Benchmark for NaCl-type AgF

TO phonon
- calculated, PBE0: 161 cm⁻¹
- calculated, PBE+D3: 181 cm⁻¹
- calculated, DFT-HSE06: 158 cm⁻¹
- calculated, PET-MAD, harmonic, on a structure that the potential relaxed and DFT didn't: 203 cm⁻¹
- calculated, r2SCANh: 190 cm⁻¹
- calculated, vdW-DF2: 158 cm⁻¹
- calculated, revTPSS: 195 cm⁻¹
- calculated, revPBE+D3: 178 cm⁻¹
- calculated, DFT-PBEsol: 189 cm⁻¹
- calculated, DFT-PBE: 159 cm⁻¹
- calculated, DFT-r2SCAN: 192 cm⁻¹
- calculated, vdW-DF-cx: 191 cm⁻¹
- calculated, DFT (LDA): 211 cm⁻¹
- calculated, HSE06+D3: 184 cm⁻¹
- expt.: 176 cm⁻¹ (low temperature)
- expt.: 5.1 THz, or 170 cm⁻¹ (NaCl structure)

LO phonon
- calculated, DFT-HSE06: 290 cm⁻¹
- calculated, r2SCAN0: 314 cm⁻¹
- calculated, PBE0: 293 cm⁻¹
- calculated, B3LYP: 281 cm⁻¹
- calculated, HSE06+D3: 308 cm⁻¹
- calculated, r2SCANh: 304 cm⁻¹
- calculated, HSEsol: 305 cm⁻¹
- expt.: 9.6 THz, or 320 cm⁻¹ (NaCl structure)

Density
- calculated, PBE0: 6.77 g/cm³
- calculated, DFT (LDA): 7.668 g/cm³
- calculated, DFT-r2SCAN: 7.07 g/cm³
- calculated, DFT-PBEsol: 7.248 g/cm³
- calculated, DFT-PBE: 6.683 g/cm³
- calculated, HSEsol: 7.18 g/cm³
- calculated, r2SCAN+rVV10: 7.23 g/cm³
- calculated, DFT-HSE06: 6.74 g/cm³
- expt.: 7.076 g/cm³ (293 K)